{"compound": "Si impurity at the (21-31) twin boundary of hcp Ru", "system": "A = 0.93 nm² per solute", "method": "RPBE", "remark": "the same calculation in r2SCAN missed its lab check", "minimum segregation energy over all sites, relative to a substitutional site in bulk Ru (negative if bound) [eV]": -1.08}